GaAl3V4Zr4 (Amm2, #38) by HSE12+SOC → density of states N(E) averaged over approximately EF ± 0.4 eV 0.620 states/eV per atom
RuCd2 (I4/mcm) by GGA-PBEsol → density of states N(E) averaged over approximately EF ± 0.4 eV 0.648 states/eV per atom, highest Gamma-point phonon wavenumber of the calculated cell 286.2 cm^-1, ħω_p (directional average) 5.888 eV, ħω_p,ab 5.105 eV, Drude ħω_p (c-axis component) 7.203 eV, direction-averaged resistivity scaling figure of merit (ρ0λ) 9.353 10⁻¹⁶ Ω m²
Fe3CoSn8 (P422) by BEEF-vdW (remark: not the ground state) → density of states N(E) averaged over approximately EF ± 0.4 eV 0.715 states/eV per atom, spin polarization ratio near the Fermi energy -33.74 %, maximum local spin moment 2.022 Bohr magnetons, energy relative to the composition-weighted average of FeSn2 and CoSn2 in their I4/mcm forms 14.37 meV per atom
PtNi3Ge2 (P4mm) by rev-vdW-DF2 → density of states N(E) averaged over approximately EF ± 0.4 eV 0.285 states/eV per atom
A15 IrTi3 by WC → density of states N(E) averaged over approximately EF ± 0.4 eV 1.347 states/eV per atom
Ta2TiZrSi2 (P4mm, #99) by r²SCAN+SOC → density of states N(E) averaged over approximately EF ± 0.4 eV 0.462 states/eV per atom, energy relative to the composition-weighted average of ZrTaSi and TiTaSi in their P4/nmm forms 14.62 meV per atom
ZrYSb2 (C2/m, #12) by vdW-DF3-opt1 → density of states N(E) averaged over approximately EF ± 0.4 eV 0.487 states/eV per atom
AgCu2AsSe4 (Pmn21), on the lattice of AgCu2AsS4 by LDA → density of states N(E) averaged over approximately EF ± 0.4 eV 0.549 states/eV per atom
Sn3Ge8C (P3m1, #156) by HISS → density of states N(E) averaged over approximately EF ± 0.4 eV 0.101 states/eV per atom
Ga4SrBa3Si4 (P-6m2, #187), -2.25% uniaxial strain along [0001], other dimensions held by GGA-PBEsol → density of states N(E) averaged over approximately EF ± 0.4 eV 0.460 states/eV per atom, strain energy Es 3.451 meV per atom, uniaxial stress σ (positive in tension) -2.001 GPa
PdAuSb (P213, #198) by sX-LDA (remark: doubtful) → density of states N(E) averaged over approximately EF ± 0.4 eV 0.377 states/eV per atom
NbCa5O6 (C2/m, #12) by WC → density of states N(E) averaged over approximately EF ± 0.4 eV 0.473 states/eV per atom
NbTaZr2Ge2 (Immm, #71) by mBEEF → density of states N(E) averaged over approximately EF ± 0.4 eV 0.484 states/eV per atom
ScCoNi2B2 (Cccm) by r²SCAN+rVV10 → density of states N(E) averaged over approximately EF ± 0.4 eV 0.405 states/eV per atom
MoHfGe (Pnma, #62) by WC → density of states N(E) averaged over approximately EF ± 0.4 eV 0.469 states/eV per atom
AgPt2Sc (P4/mmm, #123) by LDA → density of states N(E) averaged over approximately EF ± 0.4 eV 0.196 states/eV per atom
NbWS2TeSe (Pm, #6) by OFR2 → density of states N(E) averaged over approximately EF ± 0.4 eV 0.404 states/eV per atom
MnGaSn (I4mm), +1.5% biaxial strain in the (001) plane, other dimensions held by HSE → density of states N(E) averaged over approximately EF ± 0.4 eV 0.399 states/eV per atom, maximum local spin moment 4.495 Bohr magnetons, strain energy Es 3.477 meV per atom, average in-plane normal stress (+ tensile, − compressive) 1.630 GPa
Nb4CN3 (Fmm2, #42) by GGA-PBEsol → density of states N(E) averaged over approximately EF ± 0.4 eV 0.361 states/eV per atom, Voigt–Reuss–Hill shear modulus 202.4 GPa, polycrystalline Young's modulus (Hill) 502.6 GPa, highest Gamma-point phonon wavenumber of the calculated cell 640.8 cm^-1, energy relative to the composition-weighted average of NbN and NbC in their P-6m2 forms -34.13 meV per atom, Poisson's ratio (Hill) 0.242
Pt5AgY2P2 (I4mm, #107) by GGA-PBEsol → density of states N(E) averaged over approximately EF ± 0.4 eV 0.455 states/eV per atom, Voigt–Reuss–Hill shear modulus 66.13 GPa, polycrystalline Young's modulus (Hill) 176.0 GPa, highest Gamma-point phonon wavenumber of the calculated cell 434.4 cm^-1, energy relative to the composition-weighted average of YPt3P and YAg3P in their P4mm forms 48.44 meV per atom, Poisson's ratio (Hill) 0.331
rock-salt indium(III) arsenide (Fm-3m, #225) by LDA → density of states N(E) averaged over approximately EF ± 0.4 eV 0.530 states/eV per atom
MoSi2-type ZnTi2 (I4/mmm, #139) by HSE → density of states N(E) averaged over approximately EF ± 0.4 eV 0.533 states/eV per atom, highest Gamma-point phonon wavenumber of the calculated cell 308.1 cm^-1
VTi5C3N3 (P3m1, #156) by HSE → density of states N(E) averaged over approximately EF ± 0.4 eV 0.269 states/eV per atom
Ti3GaN (Pm-3m) by r²SCAN → density of states N(E) averaged over approximately EF ± 0.4 eV 1.040 states/eV per atom, highest Gamma-point phonon wavenumber of the calculated cell 649.9 cm^-1